DFT results

Task: estimate the r2SCAN + SOC result for hexagonal TiRuP (P-62m, No. 189) (remark: not checked against measurements; the lattice has imaginary phonons at 295 K in one or more functionals).
Answer: product of bulk resistivity and electron mean free path for current along a, with constant mean free path 28.4 ×10⁻¹⁶ Ω m², resistivity–mean free path product for transport along c, constant-λ approximation 8.01 ×10⁻¹⁶ Ω m² and ρλ averaged over directions at constant λ 15.4 ×10⁻¹⁶ Ω m²

Q: What does r2SCAN + SOC give for orthorhombic Pd3Be (Cmcm, No. 63) (remark: not checked against measurements)?
A: The product of bulk resistivity and electron mean free path for current along a, with constant mean free path is 9.51 ×10⁻¹⁶ Ω m², the ρλ along the b axis at constant λ is 12.9 ×10⁻¹⁶ Ω m², the resistivity–mean free path product for transport along c, constant-λ approximation is 15.2 ×10⁻¹⁶ Ω m² and the ρλ averaged over directions at constant λ is 12.1 ×10⁻¹⁶ Ω m².

Task: estimate the RPBE result for orthorhombic Nb5B6 (Cmmm, No. 65) (axes labelled so that a is shorter than b) (remark: not checked against measurements).
Answer: product of bulk resistivity and electron mean free path for current along a, with constant mean free path 11.7 ×10⁻¹⁶ Ω m², ρλ along the b axis at constant λ 12.5 ×10⁻¹⁶ Ω m², resistivity–mean free path product for transport along c, constant-λ approximation 14.1 ×10⁻¹⁶ Ω m² and ρλ averaged over directions at constant λ 12.7 ×10⁻¹⁶ Ω m²